DFT results

DFT-HSE06 run on rhombohedral Ba2BiO6Sc [R-3] finished: computed largest spacing between adjacent energy levels near the Fermi level = 3.486 eV, computed energy of the lowest unoccupied state relative to the highest occupied state = 3.486 eV
SevenNet-l3i5 (machine-learned potential) run on tetragonal AgAuPd6 [P4/mmm], point defect Ni_Pd (next to 4 Ag and 8 Pd), 1 of 24 replaced finished: substitution energy = 0.53 eV
PET-OMat-S (machine-learned potential) run on CoPdSi [P4/nmm] finished: elastic constant C44 = 56.93 GPa, VRH Poisson's ratio = 0.347, longitudinal wave velocity of the polycrystalline aggregate = 5.575 km/s, speed of sound (shear waves, polycrystal) = 2.696 km/s, Debye temperature (elastic) = 384.9 K
DFT (LDA) run on (100) orthorhombic AsSZr surface [Immm], film 5.4 angstroms in thickness (remark: doubtful: it includes the strain energy of another functional's geometry) finished: specific surface energy = 1.28 J/m²
MS0 run on monoclinic Ge7SSe2Te4 [Cm], neutral point defect Se_Te (site 3 of 4), 42-atom simulation cell, with respect to the elemental phases (remark: doubtful: it includes the strain energy of another functional's geometry) finished: ΔE_f = -0.13 eV
DFT-PBEsol run on cubic Cs2F6RuTl [Fm-3m] finished: magnetic moment = 0.10 μB per atom
SOGGA run on double perovskite GeLa2MgO6, point defect Ta_Mg, 1 of 4 replaced finished: net magnetic moment of the simulation cell (spin only) = 3 μ_B, largest on-site spin moment = 1.387 μ_B
HSE12s run on FeCo3Ga2 [P4/mmm], (110) surface, 4.0 Å film (remark: doubtful) finished: E_vac − E_F = 4.45 eV
DFT-PBEsol run on CaLa2Cu2Al7 [C2/m] finished: DOS within ~0.4 eV of E_F = 0.428 states/eV per atom
PET-OMat-S (machine-learned potential) run on ZrTaAg [P4/nmm] finished: average volume per atom = 19.5 A^3/atom
rev-vdW-DF2 run on monoclinic BiGe2Sb3Se8 [Pm] finished: enthalpy of formation = -0.27 eV atom⁻¹
DFT-r2SCAN run on ZrNb2CrC4 [R3m], (11-20) surface, 4.7 Å film (remark: doubtful) finished: specific surface energy = 3.22 J/m²
HISS run on tetragonal Au2NiZn [P4/mmm], neutral point defect Au_Zn, cell size N_atoms = 32 finished: DOS within ~0.4 eV of E_F = 0.228 states/eV per atom
DFT-PBEsol run on tetragonal Co2Rh [P4/nmm] finished: bulk modulus B = 246 GPa
DFT-HSE06 run on monoclinic AsNa2Tl [P21/m] finished: computed largest spacing between adjacent energy levels near the Fermi level = 0.651 eV, computed energy of the lowest unoccupied state relative to the highest occupied state = 0.651 eV
PET-OMat-S (machine-learned potential) run on orthorhombic Al7BSb8 [Imm2] finished: enthalpy of formation = 0.04 eV atom⁻¹
PBEsol+D3(BJ) run on BrI2La, point defect S_Br in a sheet, 1 of 8 replaced finished: net magnetic moment of the simulation cell (spin only) = 1 μ_B, largest on-site spin moment = 0.665 μ_B
DFT-HSE06 run on Ca3Mg2Ag [C2/m], neutral Mg vacancy (next to 2 Ag, 8 Ca and 4 Mg), 36-atom cell, from the pure elements (remark: doubtful: it includes the strain energy of another functional's geometry) finished: ΔE_f = 0.65 eV
DFT-PBEsol run on orthorhombic Cr2FePtZr8 [C222] finished: mean separation ⟨d⟩ between chromium and its 10 closest neighbors = 2.754 Å
DFT-HSE06 run on (110) cubic PtZn2Zr surface [F-43m], film 4.5 angstroms in thickness (remark: doubtful: it includes the strain energy of another functional's geometry) finished: specific surface energy = 1.50 J/m²
DFT-PBEsol run on orthorhombic FeNi5 [Pmmm] (remark: without LO-TO splitting) finished: highest Γ-point phonon frequency = 297 cm-1
PET-MAD-S 1.6 (machine-learned potential) run on cubic BPd6Zn2 [Fm-3m] finished: lowest optical phonon frequency at Γ (imaginary shown as negative) = 24.94 cm-1
DFT-r2SCAN run on triclinic ordered BaSe1.5S0.5 [P1], neutral point defect V_Se (site 3 of 3), cell size N_atoms = 36 finished: average outward displacement of the defect's nearest neighbors = -0.229 Å, largest displacement of a host atom = 0.234 Å
DFT-HSE06 run on monoclinic ordered Sc4SnSe1.5S1.5 [C2/m] finished: DOS within ~0.4 eV of E_F = 0.351 states/eV per atom, energy of mixing ΔE_mix (reference states: Sc4SnSe3 and Sc4SnS3, both in space group Cmmm) = 13.82 meV atom⁻¹